Calculated properties

formula, space group, case, functional, remark, result
O_i in amorphous InGaZnO4 generated with a cooling rate of 270 K/ps, -, "at a site where it rests at charge 0 as a peroxide ion, with O bonded to Ga at 2.10 Å, In at 2.19 Å, Ga at 2.28 Å, and O bonded to In at 2.22 Å, In at 2.24 Å", r2SCAN meta-GGA, "a learned potential made the glass; not checked against measurements, and a related check on crystals missed; a single hole may be bound too weakly; one site in one model; includes a lasting rearrangement of the glass", effective correlation energy U 0.15 eV
gaseous MoCp2H, -, name: bis(cyclopentadienyl)hydridomolybdenum, ωB97M-V//ωB97X-D3(BJ), -, Mo 4d share of the extra electron's orbital in the relaxed anion 77 %; C 2p share of the extra electron's orbital in the relaxed anion 14 %; Mo 5s share of the extra electron's orbital in the relaxed anion 4 %; root-mean-square radius of the extra electron's orbital in the relaxed anion 1.6 Å
gaseous TaCl4(O2CH), -, -, PBE0-D3(BJ), -, shortest Ta-Cl distance (centre to ligand) 2.263 Å; longest Ta-Cl distance (centre to ligand) 2.312 Å; Ta-O distance (centre to ligand) 2.166 Å; intrinsic atomic orbital charge on the central Ta 1.45 e; Bader charge on the central Ta 2.75 e
Ir(cyclo[CCHCHCHCH])(CO)2 adsorbed on Al/Ir-terminated IrAl(110), -, -, r2SCAN+rVV10//rev-vdW-DF2, the same calculation in rev-vdW-DF2 missed its lab check, "formation energy (against Ir(s), CH4(g), H2O(g) and H2(g)) 8.82 eV"
OH-terminated amorphous HfO2 (6.7 OH nm⁻²), -, "reaction O-[C3H7Cl2Si]* + Hf(NMe2)4 → O-Hf(NMe2)3* + [C3H7Cl2Si]NMe2* (Hf(NMe2)4 = tetrakis(dimethylamido)hafnium) at a full inhibitor layer of trichloro(propyl)silane (bound by Si(nPr)Cl3 + H* → SiC3H7Cl2* + HCl; 2.5 per nm²), 1.19 nm² supercell", HSE06-D3(BJ)//r2SCAN+rVV10, not checked against measurements; one patch of a glass that a learned potential made; other bonds change too, reaction energy (from the separated reactants to the adsorbed products) -0.08 eV
W(110) (clean surface), -, "reaction [C6H13S]* + MoCl5 → Cl* + [C6H13S]MoCl4 at a full inhibitor layer of hexanethiol (bound by HexSH → C6H13S* + ½ H2; 6.1 per nm²), supercell area 1.48 nm², p_gas = 10 Pa", transition-state theory on rev-vdW-DF2//r2SCAN+rVV10, "not checked against measurements; each molecule is taken to wait as the bound ion; from a constrained structure, not a true saddle; the adsorbed precursor is ionized, so this holds only at about one per cell; the final products' energy is unknown; the top may be a constrained point on the way into the layer; with estimated vibrations", "log10 of the net rate per site in s⁻¹, ignoring competing reactions (250 °C) -31.9; log10 of the net rate per site in s⁻¹, ignoring competing reactions (400 °C) -25.0; log10 of the net rate per site in s⁻¹, ignoring competing reactions (550 °C) -20.6"
amorphous In-Ga-Zn oxide (In:Ga:Zn = 3:2:1), -, "O atom (bonded to 2 In, 1 Ga and 1 Zn at 1.87 to 2.27 Å), defect-free, quenched sample 2", HSE06 on r2SCAN geometries, such values missed their lab check; a learned potential made the glass, quadrupole coupling C_Q of ¹⁷O -1.67 MHz
Ta(NH2)* + CH3OH* formation from Ta(CH3OH)(NH2)* on the (10-11) plane of ε-TaN with a terminating N layer, -, -, r2SCAN+rVV10//rev-vdW-DF2, this method puts whole depositions too far uphill, reaction energy (each species adsorbed separately) -0.16 eV
GaN, P6_3mc, "oxygen on the nitrogen sublattice at a threading edge dislocation with b = 1/3⟨11-20⟩, Burgers vector 1/3⟨11-20⟩, line along [0001], glide plane (1-100), core structure: 5/7 ring, one defect per 10.4 Å of line", HSE06 on r2SCAN geometries, the same calculation in r2SCAN missed its lab check in Si, "binding energy to the dislocation (positive if they attract, Fermi level 51% of the way up the gap, charge 0 at the core and +1 in the bulk) 0.98 eV; binding energy to the dislocation (positive if they attract, charge +1) 0.89 eV"
an isolated pair of neutral N and Cs atoms, -, "lowest electronic state found, relative to the separate atoms", scalar-relativistic r2SCAN, not checked against measurements, interaction energy (0.5 Å apart) 787.0 eV; interaction energy (0.6 Å apart) 451.4 eV; interaction energy (0.7 Å apart) 275.6 eV; interaction energy (0.8 Å apart) 174.8 eV; interaction energy (0.9 Å apart) 111.1 eV; interaction energy (1 Å apart) 69.00 eV
ordered Hf0.5Zr0.5O2, Pc, "vacancy–Al defect pair (V_O–Al_Hf), polar orthorhombic polymorph, (001) planes occupied alternately by hafnium and zirconium, defect of net charge +1 at the oxygen position 2.04 to 2.13 Å from 2 Hf and 2.17 Å from 1 Zr", r2SCAN meta-GGA, such values missed their lab check, "initial-state O 1s binding-energy shift from the perfect crystal (one atom 3.1 Å from the defect's centre) 0.14 eV; initial-state O 1s binding-energy shift from the perfect crystal (one atom 3.2 Å from the defect's centre, the lower in value of 2 sorts there) 0.18 eV; initial-state O 1s binding-energy shift from the perfect crystal (one atom 3.2 Å from the defect's centre, the higher in value of 2 sorts there) 0.24 eV; initial-state O 1s binding-energy shift from the perfect crystal (one atom 3.4 Å from the defect's centre, the lower in value of 2 sorts there) 0.26 eV; initial-state O 1s binding-energy shift from the perfect crystal (one atom 3.4 Å from the defect's centre, the higher in value of 2 sorts there) 0.54 eV; initial-state O 1s binding-energy shift from the perfect crystal (one atom 3.7 Å from the defect's centre) 0.13 eV"
"aqueous Ga(OH)F(H2O)-OGa(OH)2(H2O) + OH⁻ reaction (Ga–O cleavage, Ga2O3 cluster model)", -, "3 extra explicit H2O, [etchant] = 1 M, hydrolysis pathway", LC-ωPBE-D3(BJ)/SMD//B3LYP-D4, "this method missed its lab check; the change with temperature is unreliable; the metal has fewer neighbors than in many solids, so may react far more easily than its film; the metal may hold too few waters; ωB97M-V's barriers on metals are below measured ones; forms with a further bridge, which can be much lower, were left out", "log10 of the Eyring rate per bond in s⁻¹ (80 °C, 1 mol/L of etchant) 9.0"
interstitial F in amorphous In-Ga-Zn oxide (In:Ga:Zn = 1:1:2), -, "at a site where it rests at charge -1 as a fluoride ion, with F bonded to Zn at 2.00 Å, Ga at 2.10 Å, Zn at 2.14 Å, Fermi level at the conduction band minimum, against ½F2", DD-PBE0, a learned potential made the glass; not checked against measurements; one site in one model; includes a lasting rearrangement of the glass, formation energy (charge -1) -3.27 eV
anatase TiO2 with 1 Er for Ti and 1 Ta for Ti in 8 formula units, -, "lowest arrangement found, stress-free, space group P1, the ideal anatase cell's axes a ≤ b", r2SCAN+rVV10, "this method missed its lab check; the cell is polar, so this may be a frozen ferroelectric's response", soft-mode frequency along a 136 cm-1; soft-mode frequency along b 95 cm-1; soft-mode frequency along c 272 cm-1; soft-mode share of the ionic permittivity along a 0.18; soft-mode share of the ionic permittivity along b 0.14; soft-mode share of the ionic permittivity along c 0.20
NiAl, Pm-3m, "Al-terminated (100) surface, without surface reconstruction", DFT (PBEsol), not checked against measurements, surface energy (chemical potentials midway between the pure elements' limits) 2.2 J/m²
MgO, Fm-3m, "recoiling O atom, bonded to 6 Mg, 184-atom cell at 0 K, kicked about 3° off [110], 44° from pointing at a bonded neighbour, on a line that passes 0.2 Å from the O atom 3.0 Å ahead", r2SCAN molecular dynamics, -, farthest excursion of the struck atom (after a recoil of 11.9 eV) 1.35 Å; farthest excursion of the struck atom (after a recoil of 17.2 eV) 1.88 Å; farthest excursion of the struck atom (after a recoil of 18.8 eV) 2.23 Å; farthest excursion of the struck atom (after a recoil of 20.6 eV) 2.98 Å
NHN* → N2* + H* on Rh(111), -, -, rev-vdW-DF2, the saddle is mainly another motion than the bond's breaking, N-H distance in the transition state (breaking bond) 1.05 Å; magnitude of the transition state's imaginary frequency (rigid slab) 91 cm-1; net Bader charge on the adsorbate in the transition state -0.13 e; zero-point correction to the forward barrier -0.07 eV
Si46N32C26H28 model of a-SiCN:H at 21 at% H, -, "reaction Si-H + H2O → Si-OH + H2 of one molecule with one Si-H bond, at a representative 1.49 Å Si–H bond, with the attacked Si coordinated by 1 H, 1 N and 2 C, and the leaving H by 1 Si", transition-state theory on r2SCAN+rVV10, not checked against measurements; the glass is a bond-switching model; other bonds change too; no tunnelling or back reaction, "log10 of the prefactor in s⁻¹ (including the zero-point term, 25 °C) 14.9; log10 of the prefactor in s⁻¹ (including the zero-point term, 400 °C) 13.8; log10 of the prefactor in s⁻¹ (including the zero-point term, 900 °C) 13.5"
a-In–Ga–Zn–O with cation ratio In:Ga:Zn = 1:3:6, -, "O atom (bonded to 1 Ga and 2 Zn; 3.27 Å from the defect) at an O vacancy holding two H (charge 0; as two H on metals; the missing O was bonded to 1 Ga and 3 Zn; nearest metals Ga at 1.9 Å, Zn at 2.0 Å, Zn at 2.0 Å, Zn at 2.3 Å and Ga at 3.4 Å)", r2SCAN meta-GGA, not checked against measurements; a learned potential made the glass; with the core hole its sign may differ, initial-state O 1s binding-energy shift (relative to its element's mean in the defect-free film) -0.15 eV; initial-state O 1s binding-energy shift (relative to the same atom without the defect) 0.12 eV
C2H4(ads) on the mixed Sc–Si termination of ScSi(010) (unit cell edges c < a < b), -, -, rev-vdW-DF2, -, shortest bond from adsorbate C to surface Sc 2.27 Å; longest C-H bond length within the adsorbate 1.12 Å; C-C bond length within the adsorbate 1.47 Å
CHCHCHCHC(C)O* → CCHCHCHC(C)O* + H* on Ir(211), -, -, r2SCAN+rVV10//rev-vdW-DF2, not checked against measurements, reaction energy (each species adsorbed separately) -0.14 eV
Si–O bond cleavage in Si(OH)F2-OSiH3 (SiO2 cluster model) by acetic acid in aqueous solution, -, "extra explicit waters: 3, etchant: 1 M, mechanism: associative", B3LYP-D4/C-PCM, this method missed its lab check, Gibbs energy rise at 25 °C (between the two points that set ωB97M-V's barrier) 78.4 kJ/mol
amorphous In-Ga-Zn oxide (In:Ga:Zn = 5:1:6), -, "O atom (bonded to 1 In and 3 Zn; 3.87 Å from the defect) at an O vacancy holding two H (charge +2; as one H on metal and a hydroxyl; the missing O was bonded to 2 In and 1 Ga; nearest metals Ga at 1.7 Å, In at 2.1 Å, Zn at 3.2 Å, In at 3.3 Å and Zn at 3.4 Å)", HSE06 on r2SCAN geometries, such values missed their lab check; a learned potential made the glass, quadrupole coupling C_Q of ¹⁷O 3.19 MHz
post-reactive complex for SiCl3(CH2CH2CH3) + Si(O)(OSiH3)3 → SiCl3(CH2CH2CH2) + Si(OH)(OSiH3)3 (gas phase), -, "doublet; second reactant: a molecular model of a non-bridging oxygen, which is an Si-O radical; surface modeled: silica", PW6B95-D3(BJ)//ωB97X-D3(BJ), not checked against measurements, enthalpy at 298 K relative to the separated reactants -110.5 kJ/mol